r2SCAN+rVV10 gives a Na substitutional on Ti in D019 InTi3 [P63/mmc, #194] (5.56% Na substitution) a density of states within about 0.4 eV of the Fermi energy of 1.144 states/eV per atom.
HSEsol gives the (110) surface of Cs2NaCrF6 [Fm-3m] (12.2 Å film) a CBM depth below vacuum of 1.59 eV.
r2SCAN+SOC gives Al substituting for In in WIr2In [P4/mmm] (1 in 8) a substitution energy E_sub of -1.06 eV.
r²SCAN gives the (0001) surface plane of rhombohedral Fe6Ge4Mg [R-3m, #166] (film thickness 19.5 Å) a specific surface energy of 1.46 J m⁻².
r²SCAN gives the (11-20) surface of LaZnAsN [P63mc] (8.0 Å film) a density of states within about 0.2 eV of the Fermi energy of 0.706 states/eV per atom.
r²SCAN gives monoclinic Sc6Te5 [C2/m, #12] an E_form of -1.09 eV atom⁻¹.
GGA-PBEsol predicts that a Pb substitutional on Sb in A15 SbV3 (1 out of 8) has a density of states within about 0.4 eV of the Fermi energy of 0.911 states/eV per atom.
GGA-PBEsol gives Co2Hf3Ge4 [C2/m] an elastic-constant Debye temperature TD of 341.7 K.
WC predicts that a neutral Sb vacancy in In4As3Sb [I-42m] (32-atom cell, from the pure elements) (remark: doubtful: it includes the strain energy of another functional's geometry) has an E_form of 2.34 eV.
r2SCAN+D3(BJ) predicts that trigonal Al2Br3P3Si2 [P31m, #157] has an E_form of -0.51 eV atom⁻¹.
CAM-B3LYP predicts that Sb substituting for Mg (next to 3 Se and 1 Te) in Mg2Cd4Se3Te3 [Cm] (1 in 6) (remark: doubtful) has a calculated widest band gap in the vicinity of the Fermi level of 3.284 eV.
DFT-LDA gives a neutral Ca antisite on the Li site in tetragonal AsCaLi [P4/nmm, #129] (supercell of 24 atoms) (remark: doubtful: the moment doesn't fit the electron count, so bands are partly filled on this k-mesh) a M_tot per cell of 0.628 Bohr magnetons and a largest atomic spin magnetic moment of 0.030 Bohr magnetons.
HSE predicts that a (010)-oriented film of Ni2Sc2Zn (ca. 8 Å thick, in the ordered crystal's own setting, outermost Ni sites occupied by Pt) (remark: doubtful) has an electron work function of 4.08 eV.
r²SCAN gives the (11-20) surface plane of trigonal CHfTeZr [P-3m1, #164] (film thickness 5.2 Å) a density of states within about 0.2 eV of the Fermi energy of 0.579 states/eV per atom.
r²SCAN predicts that a neutral Ta vacancy defect in cubic NbRuTa2 [Fm-3m, #225] (supercell of 32 atoms) has a density of states within about 0.4 eV of the Fermi energy of 0.724 states/eV per atom.
r²SCAN predicts that a neutral Mo antisite on the Ta site in monoclinic MoNbP3Ta [Cm, #8] (supercell of 36 atoms) has an average outward movement of the atoms coordinating the defect site of -0.024 Å and a largest displacement of a host atom of 0.035 Å.